formula, symmetry, case, theory, remark, a_iso(²⁷Al) [MHz], ²⁷Al anisotropic hyperfine constant b (A∥ = a + 2b) [MHz]
theta-alumina, -, "complex formed by a N atom occupying an O lattice site and a F atom occupying an O lattice site, charge -1, spin 1/2, on the O site with 3 Al at a mean 1.83 Å and the O site with 4 Al at a mean 1.93 Å, about C1 symmetry, nucleus: Al with 6 O at 1.78 to 2.04 Å, 3.23 Å from the atom with the most spin", PBEsol on HSE06 geometries, this charge is never the stable one; the isotropic part lacks core polarization, 87.5, 2.12
wurtzite AlN, P63mc, "Pd on Al's site, charge 0, spin 3/2, about C3v symmetry, nucleus: Al with 4 N at 1.87 to 1.90 Å, 3.11 Å from the atom with the most spin, mean of 3 alike", r2SCAN on HSE06 geometries, the isotropic part lacks core polarization, -0.96, 0.45